First-principles data

We ran PBEsol on the neutral Ga self-interstitial (Ga_i) in trigonal In3Ga2AlP6 (indium gallium aluminum phosphide) (P3m1) (36-atom cell, from the pure elements) and found that its formation enthalpy is 2.72 eV.
We ran PET-OMat-S (machine-learned potential) on a neutral H interstitial in MgO (Fm-3m) (32-atom cell, Mg-rich) and found that its formation enthalpy is 3.75 eV.